Simulation summary

Compound & Symmetry & Case & Functional & Remark & Result \\
\hline
Bi$_2$O$_8$SbTa & Cm & - & PBE & doubtful & hole mass (harmonic mean over directions) 1.588 m_e \\
Ge$_5$Si$_{11}$ & Pm & - & r2SCAN & - & hole mass (harmonic mean over directions) 0.174 m_e \\
ordered InGa$_{0.5}$Al$_{0.5}$O$_3$ & Cm & - & mBJ & doubtful & hole mass (harmonic mean over directions) 2.442 m_e \\
Ga4P3As & Cm & -1.5% uniaxial strain along [010] & revPBE+D3(BJ) & - & hole mass (harmonic mean over directions) 0.186 m_e \\
AuCsSe & Cmcm & +2.25% biaxial strain in the (001) plane & PBEsol & - & hole mass (harmonic mean over directions) 0.796 m_e; energy relative to the unstrained cell 2.560 meV/atom; mean in-plane stress, positive in tension 0.504 GPa \\
MgSn2ZnO4 & P4mm & - & rVV10 & - & hole mass (harmonic mean over directions) 0.741 m_e \\
Al$_2$AsSb & P3m1 & +2% uniaxial strain along [1-100] & PBE+D3 & - & hole mass (harmonic mean over directions) 0.229 m_e; energy relative to the unstrained cell 2.929 meV/atom; uniaxial stress, positive in tension 1.762 GPa \\
Al$_2$SeTe & R3m & - & r²SCAN+rVV10 & - & hole mass (harmonic mean over directions) 0.417 m_e \\
cubic perovskite potassium nickel trifluoride & Pm-3m & +1.2% uniaxial strain along [110] & PBE+U & doubtful & hole mass (harmonic mean over directions) 6.240 m_e \\
InAl2GaPAs3 & Pm & +1% biaxial strain in the (001) plane & PBE & doubtful & hole mass (harmonic mean over directions) 0.140 m_e \\
KLaO$_6$Sn$_2$ & P4/mmm & +2% uniaxial strain along [001] & PBEsol & doubtful & hole mass (harmonic mean over directions) 1.991 m_e \\
alpha-quartz germanium dioxide & P3$_2$21 & - & mBJ & doubtful & hole mass (harmonic mean over directions) 5.210 m_e \\
cubic perovskite barium zirconate & - & +1.5% uniaxial strain along [001] & PBEsol & doubtful & hole mass (harmonic mean over directions) 1.211 m_e \\
eskolaite (chromia) & - & +2% biaxial strain in the (10-10) plane & r2SCAN & doubtful & hole mass (harmonic mean over directions) 2.945 m_e \\
As$_3$Ga$_4$P & Amm2 & -3% biaxial strain in the (001) plane & LDA & - & hole mass (harmonic mean over directions) 0.107 m_e \\
BiO$_2$Rb & R-3m & - & revPBE+D3(BJ) & - & hole mass (harmonic mean over directions) 1.833 m_e \\
C$_4$Si$_3$Zr & P3m1 & - & r²SCAN+rVV10 & - & hole mass (harmonic mean over directions) 2.071 m_e \\
CaCl$_6$PbSn & P312 & +2.4% biaxial strain in the (0001) plane, other dimensions held & PBEsol & - & hole mass (harmonic mean over directions) 0.925 m_e; energy relative to the unstrained cell 6.072 meV/atom; mean in-plane stress, positive in tension 1.635 GPa \\
Mg4GeSiO8 & P3m1 & - & PBE & - & hole mass (harmonic mean over directions) 3.443 m_e \\
Al$_2$In$_3$P$_5$ & R3m & -1.2% biaxial strain in the (0001) plane & LDA & - & hole mass (harmonic mean over directions) 0.226 m_e \\
GeSi2N4 & Pm & +0.75% biaxial strain in the (100) plane & PBE & - & hole mass (harmonic mean over directions) 1.173 m_e; energy relative to the unstrained cell 1.587 meV/atom; mean in-plane stress, positive in tension 3.016 GPa \\
HfO$_8$SiZr$_2$ & Pmm2 & - & RPBE & - & hole mass (harmonic mean over directions) 1.400 m_e \\
WTe$_2$ (tungsten ditelluride) & - & 2D form, -3% uniaxial strain along a shortest lattice vector & WC & doubtful & hole mass (harmonic mean over directions) 0.428 m_e \\
C$_7$GeSi$_6$ & R3m & on the lattice of SnSi6C7 & GFN1-xTB (tight binding) & - & hole mass (harmonic mean over directions) 0.952 m_e \\